First-principles data

rev-vdW-DF2 run on MoBr2F2 (Cmmm, orthorhombic) finished: maximum local moment m_max = 0.58 μB, μ_0M_s = 0.13 T, absolute DOS spin polarization at EF = 81 %, energy change from FM to the most stable non-FM ordering = 8 meV per magnetic atom
DFT (r2SCAN) run on MgOsB4 (Cmmm, orthorhombic) finished: formation energy per atom = -0.18 eV/atom